Computed values

With N12, we obtain for rhombohedral Ta7Ag6 [R-3m] a formation enthalpy of 0.5 eV per atom. Calculations on hexagonal ZrRhGa [P-6m2] with r²SCAN yield a formation enthalpy of -0.8 eV per atom. With r2SCAN+D3(BJ), we obtain for tetragonal BiPOS2 [P4/nmm] a formation enthalpy of -0.5 eV per atom. With vdW-DF-cx, we obtain for monoclinic ZrTeS4 [P2/m] a formation enthalpy of -1.0 eV per atom.